optB88-vdW predicts that Se substituting for N in rock-salt HfN (Fm-3m) (1 in 16) (remark: doubtful: it includes the strain energy of another functional's geometry) has a substitution energy of 5.37 eV.

SevenNet-l3i5+D3(BJ) (machine-learned potential) gives ScInAl2O6 (R3, rhombohedral) a transverse speed of sound in a polycrystal of 4.334 km/s and an elastic Debye temperature of 665.0 K.

DFT (PBE) predicts that a neutral mercury vacancy (VHg) (site 1 of 2) in CdHg2Se3 (P3m1, trigonal) (24-atom supercell, referenced to the pure elements) has a formation energy of 2.09 eV.

DFT (PBEsol) predicts that SnSiGe2 (R3m, rhombohedral) has a volume of 24.8 Å³/atom.

SevenNet-0 (machine-learned potential) gives InAlO3 (Imma, orthorhombic) a formation energy of -2.22 eV/atom.

DFT (LDA) gives TaMoSe4 (Cm, monoclinic) a density of states at the Fermi level of 0.543 states/eV per atom.

DFT (PBE) predicts that the (110) face of CsCl-type HfCo (6.7 Å thick layer) has a density of states within about 0.2 eV of the Fermi level of 0.698 states/eV per atom and a spin polarisation near the Fermi level of -4.02 %.

PBE+D3(BJ) predicts that a chlorine-for-sulfur substitution (ClS) (site 1 of 3) in NbSnS3Se (P3m1, trigonal) (x_Cl = 16.7%) has a lattice constant a of 3.555 Å, a lattice constant c of 11.77 Å, a mean distance from the doped site to its 3 nearest neighbours of 2.621 Å and a change in volume per atom of 1.681 %.

PET-OMat-S (machine-learned potential) predicts that the (111) surface of Ir2P (Fm-3m) (6.5 Å film) has a surface energy of 1.89 J/m2.

DFT (PBE) predicts that a neutral tantalum vacancy (VTa) (site 2 of 2) in HfTa4C5 (Immm, orthorhombic) (cell size N_atoms = 30) has a density of states within about 0.4 eV of the Fermi level of 0.271 states/eV per atom.

RPBE+D3 predicts that the (11-20) face of SnGe3 (R3m, rhombohedral) (8.3 Å slab, dangling bonds saturated with H) has an ionization potential of 4.41 eV.

DFT (PBE) predicts that Be3ZnSTeSe2 (Cm) has a mean electronic relative permittivity of 6.536.